Calculated properties

With vdW-DF, we obtain for cubic Laves phase YIr2 (biaxially strained by -1.5% in the (001) plane) a computed VBM–CBM gap of 0.00 eV. Experimentally, unstrained YIr2 (Fd-3m) has a band gap of 0 eV (a metal, no gap).

With PBEsol, we obtain for In2AlPAs2 (Cm) an effective mass of electrons of 0.04 m_0.

With PBE0@PBE, we obtain for a 2D form of WS2 (+1.5% uniaxial strain along the shortest lattice vector) an E_vac − E_CBM of 3.44 eV.

Calculations on SnGeO4 (P-421m, No. 113) (+1.5% shear, axes [001] and [110]) with PBEsol yield a hole eff. mass (directional harmonic avg.) of 1.441 m_0, a strain energy per atom of 0.808 meV per atom and a τ_shear of 1.580 GPa.

With PBEsol, we obtain for CoSb2 (Pnnm, No. 58) an electronic DOS in a window of about ±0.2 eV centered on the Fermi energy of 0.312 states/eV per atom.

With r2SCAN+rVV10, we obtain for HfTiO4 (P-4m2, No. 115) a computed smallest direct gap of 2.814 eV.

Calculations on W4Se7Te (P3m1, No. 156) (biaxially strained by -1.5% in the (0001) plane) with GFN1-xTB (tight binding) yield a hole eff. mass (directional harmonic avg.) of 0.695 m_0, a strain energy per atom of 5.468 meV per atom and an average in-plane normal stress (+ tensile, − compressive) of -3.208 GPa.

Calculations on HfSi3C2Ge2 (P3m1, No. 156) with rVV10 yield a volume per atom of 15.5 Å³/atom.